Simulation summary

## interstitial H near the GeO2/Ge(110) interface, depth of 1.3 Å in amorphous GeO2 from interface 2, 1 O neighbor(s) in charge state +1, 1 O neighbor(s) in charge state -1
TASK results
remark: one site in one model; a metastable level in HSE06; its rebonding leaves an atom further out short of a bond; the H stays a proton, with its electrons on the stack's own atoms; its depth differs with its charge; the same calculation in HSE06 missed its lab check
transition level above valence band of Ge (0/-1): 0.70 eV

## Ge_2O≡Ge• dangling bond with added SH, near the HfO2/Ge(001) interface, depth 0.3 Å in the Ge, lower (001) face against HfO2, interface 2
HSE06 results
remark: one site in one model; a lower structure may be missing; the passivant also bonds to other atoms; a nearby site is lower; a lower state of another sort isn't counted; this method missed its lab check
transition level above valence band of Ge (+2/0): 0.12 eV